a dielectric-dependent hybrid + SOC gives the junction between β-Al0.25In0.25Ga1.5O3 and β-Ga2O3, (−201) orientation, at the in-plane lattice constant of β-Al0.25In0.25Ga1.5O3 a conduction band offset ΔEc (positive if lower in the first layer) of -0.134 eV, a computed band gap of the first layer of 4.949 eV and a computed band gap of the second layer of 4.891 eV.